Calculated properties

| Compound | System | Method | Remark | Result |
|---|---|---|---|---|
| P on Si's site near the interface of HfO2/SiO2 on Si(001) | 2.1 Å into the Si from interface 1, the upper (001) face of Si against SiO2 | HSE | one site in one model; one charge is only metastable; includes a wider rearrangement of the stack; this method missed its lab check | transition level above valence band of Si (0/-1) 1.19 eV |
| interstitial H near the interface of SiO2 on Si(111) | 0.1 Å into the amorphous SiO2 from interface 1, bonded to 2 Si at charge +1, bonded to 1 Si at charge -1 | r²SCAN | one site in one model; a metastable level in HSE06; the same calculation in HSE06 missed its lab check | transition level above valence band of Si (+1/0) 0.42 eV; transition level above valence band of Si (0/-1) 0.48 eV |
| H interstitial close to the Si(001)/Si<sub>2</sub>N<sub>2</sub>O interface | 8.4 Å into Si from interface 1, 2 Si bonds at q = +1, 1 Si bonds at q = -1 | TASK | one site in one model; a metastable level in HSE06; the same calculation in HSE06 missed its lab check | transition level above valence band of Si (+1/0) 0.76 eV; transition level above valence band of Si (0/-1) 0.57 eV |